PET-OMat-S (machine-learned potential) predicts that As substituting for S (As$_{\mathrm{S}}$) (site 1 of 2) in Cd$_{3}$SSe$_{2}$ (Cm) (1/6 substitution) has a substitution energy of 1.69 eV.

DFT (PBEsol) gives As substituting for S (As$_{\mathrm{S}}$) in zincblende cadmium(II) sulfide (F$\bar{4}$3m) (1/16 substitution) a lattice constant a of 5.847 Å, a mean distance from the doped site to its 4 nearest neighbours of 2.565 Å and a change in volume per atom of 0.776 %.

rev-vdW-DF2 gives a sheet of WMo2S3Se3 (Cm) (1 layer) (remark: doubtful) an electron affinity of 4.08 eV.

PET-OMat-S (machine-learned potential) predicts that the (11$\bar{2}$0) surface of SrGeMoO$_{6}$ (P312) (t$_{film}$ = 7.7 Å) has a surface energy of 0.72 J/m2.